Within DFT-HSE06, tetragonal FeAlO₄ (I4₁md) is found to have a net spin moment of 0.0 μ_B/atom.
Within DFT-r2SCAN, monoclinic MnPdO₄ (P2₁/c) is found to have a net spin moment of 0.0 μ_B/atom.
tetragonal Fe₃B₂ (P4/mbm) was studied in DFT (LDA), where its net spin moment equals 1.0 μ_B/atom.
tetragonal CrCoPt₂ (P4/mmm) (+1.5% biaxial strain in the (001) plane) was studied in r2SCAN+SOC, where its net spin moment equals 1.3 μ_B/atom.
Within LAK, orthorhombic CrRhNi₂ (F222) is found to have a net spin moment of 0.3 μ_B/atom.
cubic VO (F-43m) was studied in DFT-PBEsol (remark: not the ground state), where its net spin moment equals 0.9 μ_B/atom.
Within PBEsol+SOC, MgTaCo6 (P4/mmm) is found to have a net spin moment of 0.8 μ_B/atom.
hexagonal CuCo₇ (P-6m2) was studied in DFT-HSE06 (remark: doubtful: the cell isn't fully relaxed), where its net spin moment equals 1.8 μ_B/atom.
triclinic ordered Hf₀.₅Ti₀.₅VSeTe₃ (P1) (on the lattice of HfTiZr2Se2Te6) was studied in rVV10, where its net spin moment equals 0.2 μ_B/atom.
Within DFT-PBEsol, cubic CmO₂ (Fm-3m) (-1.5% biaxial strain in the (111) plane, other dimensions held) is found to have a net spin moment of 2.0 μ_B/atom.
Within TM, monoclinic Fe₃Pt₅CoNi (Pm) is found to have a net spin moment of 1.4 μ_B/atom.
Cr4Zn2CS (P-3m1) was studied in BLYP (remark: not the ground state), where its net spin moment equals 0.3 μ_B/atom.